An O self-interstitial neighboring Ga replacing Al in sapphire (aluminum oxide) (charge -1, spin 1/2, about C1 symmetry, nucleus: Al with 7 O at 1.86 to 2.15 Å, 1.98 Å from the atom with the most spin, mean of 2 alike) was studied in HSE (remark: this charge is never the stable one), where its aluminum-27 nuclear quadrupole coupling eQV_zz/h equals 2.23 MHz, its ηQ equals 0.54, its net unpaired spin inside the atomic Voronoi polyhedron equals -0.008 electrons, its l = 0 projected spin population in the atom's PAW sphere equals -0.004 electrons and its PAW-sphere p spin population of the atom equals -0.004 electrons.